1. Zn5Ca(10-11) surface in P6/mmm, terminated by a half-occupied layer of Zn over Zn and CaZn2: r2SCAN meta-GGA mean in-plane tensile surface stress 0.8 N/m
2. CdLuCsTe3(011) surface in Cmcm, terminated by Cd over Te: r2SCAN+rVV10 mean in-plane tensile surface stress 0.2 N/m
3. Y3Ge4 in Cmcm, (100) surface, ending in Y3Ge4 over Y3Ge4: r2SCAN meta-GGA mean in-plane tensile surface stress -0.1 N/m
4. AlPdPt2(010) surface in Fmmm, terminated by a half-occupied layer of Pt over Pt: r2SCAN meta-GGA mean in-plane tensile surface stress 1.2 N/m
5. Al2PtY(100) surface in Cmcm, terminated by Al2PtY over Al2PtY: r2SCAN meta-GGA mean in-plane tensile surface stress 2.2 N/m
6. NiAs-type nickel bismuthide(10-10) surface, terminated by Bi over 2 Ni: r2SCAN meta-GGA mean in-plane tensile surface stress 1.2 N/m
7. Heusler GaPd2Sc(111) surface, terminated by a half-occupied layer of Ga over Pd: r2SCAN meta-GGA mean in-plane tensile surface stress 0.0 N/m
8. Ti4CrC5 in R-3m, (10-11) surface, ending in half a plane of Ti over half a plane of C, Ti, C, half a plane of Ti and C: r2SCAN meta-GGA mean in-plane tensile surface stress -2.7 N/m
9. IrBiSr2O6(010) surface in P2_1/c, terminated by O over O and Sr: r2SCAN meta-GGA mean in-plane tensile surface stress -0.7 N/m
10. MgCd3S4 in P-43m, (100) surface, ending in half a plane of Cd over 2 S: r2SCAN+rVV10 mean in-plane tensile surface stress -0.2 N/m
11. Fe4Ta4Si7(100) surface in I4/mmm, terminated by 3 Si over Ta: r2SCAN meta-GGA mean in-plane tensile surface stress 2.1 N/m
12. Ga4Ca3Ge2(100) surface in C2/m, terminated by a half-occupied layer of Ca over Ga: r2SCAN meta-GGA mean in-plane tensile surface stress 0.2 N/m
13. TaTi5C4(100) surface in C2/m, terminated by Ti2C over TiTaC2: r2SCAN meta-GGA mean in-plane tensile surface stress 2.2 N/m
14. In5Co2Zr4(100) surface in P2/m, terminated by a half-occupied layer of In over In and Zr: r2SCAN meta-GGA mean in-plane tensile surface stress 1.7 N/m
15. GaPt3(101) surface in I4/mcm, terminated by Pt over PtGa: r2SCAN meta-GGA mean in-plane tensile surface stress 3.2 N/m
16. Ta2La3N5Se2(103) surface in I4/mmm, terminated by a half-occupied layer of La over Se: r2SCAN meta-GGA mean in-plane tensile surface stress 2.2 N/m
17. Ni3Ge(101) surface in I4/mmm, terminated by a half-occupied layer of Ni over Ni and Ge: r2SCAN meta-GGA mean in-plane tensile surface stress 1.7 N/m
18. NbHf3C2N2(01-18) surface in R-3m, terminated by NbHf3C2N2 over NbHf3C2N2: r2SCAN meta-GGA mean in-plane tensile surface stress 3.6 N/m
19. Mo3Tb2Si4(010) surface in P2_1/c, terminated by TbMo over Si: r2SCAN meta-GGA mean in-plane tensile surface stress 2.1 N/m
20. PtBa2O3(110) surface in Immm, terminated by a half-occupied layer of O over Ba2PtO2: r2SCAN meta-GGA mean in-plane tensile surface stress 1.0 N/m
21. Cr2NiSe4(20-1) surface in C2/m, terminated by Se over Cr: r2SCAN meta-GGA mean in-plane tensile surface stress 1.1 N/m
22. Cu3AgO2(02-21) surface in R-3m, terminated by O over AgCu3: r2SCAN meta-GGA mean in-plane tensile surface stress 1.9 N/m
23. Al2Ni3Mn(0001) surface in P-3m1, terminated by a half-occupied layer of Ni over Al: r2SCAN meta-GGA mean in-plane tensile surface stress 1.4 N/m
24. manganese disulfate(100) surface in C2/m, terminated by O over S, O and 2 O: r2SCAN+U+rVV10 mean in-plane tensile surface stress 0.1 N/m